Simulation summary

The (10-10) surface of Cs2Sb2Al2O7 (space group P-3m1) (9.9 Å film) was studied in GGA-PBEsol, where its conduction band minimum below the vacuum level equals 2.88 eV.
Within GGA-PBEsol, the (110) surface plane of PbO2 (space group C2/m) (8.8 Å film) is found to have a conduction band minimum below the vacuum level of 6.49 eV.
The (110) surface plane of HfTe4 (space group P4/mcc) (9.2 Å film) was studied in r2SCAN+rVV10, where its conduction band minimum below the vacuum level equals 4.68 eV.
Within r2SCAN meta-GGA, the (11-20) surface plane of ordered Sc0.5Al0.5N (space group P3m1) (8.3 Å film) is found to have a conduction band minimum below the vacuum level of 1.88 eV.
Within DFT-LDA, the (010) surface plane of CsClF2 (space group Pnnm) (7.6 Å film) is found to have a conduction band minimum below the vacuum level of 3.08 eV.
A sheet of WMoSSe3 (space group Pmc2_1) (3 layers) was studied in rVV10 (remark: doubtful), where its conduction band minimum below the vacuum level equals 4.73 eV.
Within r2SCAN+D3(BJ), a sheet of ZrTeS4 (space group P2/m) (3 layers) is found to have a conduction band minimum below the vacuum level of 4.83 eV.
Within vdW-DF3-opt2, the (100) surface plane of Cd3Hg2SeTe4 (space group Imm2) (4.6 Å film) is found to have a conduction band minimum below the vacuum level of 4.05 eV.
Within GGA-PBEsol, the (100) surface plane of AlBN2 (space group P-4m2) (9.8 Å film) is found to have a conduction band minimum below the vacuum level of 3.51 eV.
The (010) surface plane of Ga2SSeTe (space group Cc) (10.3 Å film) was studied in DFT-LDA, where its conduction band minimum below the vacuum level equals 4.41 eV.
Within DFT-LDA, the (010) surface plane of IrPTe (space group Pca2_1) (18.2 Å film) is found to have a conduction band minimum below the vacuum level of 4.58 eV.
The (11-20) surface plane of La2ZnPtO6 (space group R-3) (5.7 Å film) was studied in r2SCAN meta-GGA, where its conduction band minimum below the vacuum level equals 4.95 eV.
Within HSE06 hybrid DFT, the (010) surface plane of Cd2Hg2ZnS5 (space group Cm) (4.1 Å film) is found to have a conduction band minimum below the vacuum level of 3.68 eV.
The (110) surface plane of NaLiZnSe2 (space group C2/m) (7.6 Å film) was studied in HISS, where its conduction band minimum below the vacuum level equals 2.66 eV.
Within r2SCAN meta-GGA, the (001) surface plane of KTaO3 (space group C2/c) (10.5 Å film) is found to have a conduction band minimum below the vacuum level of 2.21 eV.
A sheet of ordered SnS0.5Se1.5 (space group P-1) (2 layers) was studied in SCAN+rVV10, where its conduction band minimum below the vacuum level equals 5.39 eV.